We ran r2SCAN+rVV10 on CdZrF6(0001) (space group R-3) and found that its E_surf is 0.51 J/m2.

When MgZn26O27(110) (space group F-43m) is calculated with r²SCAN, the E_surf is 1.16 J/m2.

When NbP2(111) (space group C2/m) is calculated with r²SCAN, the E_surf is 1.44 J/m2.

When the (130) surface of Hg8Cd7PdO16 (space group C2/m) is calculated with GGA-PBEsol, the E_surf is 0.47 J/m2.

When Si5O(PO4)6(0001) (space group R-3) is calculated with r²SCAN, the E_surf is 1.39 J/m2.

When La3BiCu2O8(101) (space group P4mm) is calculated with r²SCAN, the E_surf is 0.91 J/m2.

We ran r²SCAN on GaAl3N4(011) (space group Pm) and found that its E_surf is 2.28 J/m2.

We ran r²SCAN on RbAlO2(101) (space group I-42d) and found that its E_surf is 1.12 J/m2.

When La7Ta8VO8N16(010) (space group P1) is calculated with r²SCAN, the E_surf is 1.32 J/m2.

We ran r²SCAN on K4ZnP2(10-17) (space group R-3m) and found that its E_surf is 0.29 J/m2.

We ran r²SCAN on Hf5Al3N(10-10) (space group P63/mcm) and found that its E_surf is 1.91 J/m2.

When HfNb2B4(015) (space group Immm) is calculated with r²SCAN, the E_surf is 3.23 J/m2.

We ran r²SCAN on Co3Al(111) (space group Fm-3m) and found that its E_surf is 2.46 J/m2.

We ran r²SCAN on V2FeSi(031) (space group Ama2) and found that its E_surf is 2.56 J/m2.

We ran r²SCAN on Y3Pd2In3(20-21) (space group P-62m) and found that its E_surf is 1.11 J/m2.

When Nb2Ir(310) (space group P42/mnm) is calculated with r2SCAN+rVV10, the E_surf is 3.04 J/m2.